DFT results

At the HSE06 hybrid DFT level, a C vacancy near the interface of Al2O3 on 4H-SiC(0001) (5.9 Å into the 4H-SiC from interface 2, the C face, (000-1), of 4H-SiC against Al2O3, at a site bonded to 4 Si) (remark: one site in one model; this method missed its lab check) shows a (+2/+1) charge transition level above the VBM of 4H-SiC of 1.57 eV, an energy of the 4H-SiC CBM above the +2/+1 transition level of 1.56 eV, a thermodynamic charge-state transition energy (+2/+1) measured from the valence band top of amorphous Al₂O₃ of 4.14 eV, an E_C − E_t (+2/+1, a-Al₂O₃) of 1.29 eV, a (+1/0) charge transition level above the VBM of 4H-SiC of 1.67 eV and an energy of the 4H-SiC CBM above the +1/0 transition level of 1.46 eV.

At the HISS level, substitutional B on the Si site near the interface of nitrided SiO₂ on 4H-SiC(112̄0) (distance 1.9 Å from interface 1 into 4H-SiC) (remark: one site in one model; the same calculation in HSE06 missed its lab check) shows a (+1/0) charge transition level above the VBM of 4H-SiC of 0.40 eV and a (0/-1) charge transition level above the VBM of 4H-SiC of 1.08 eV.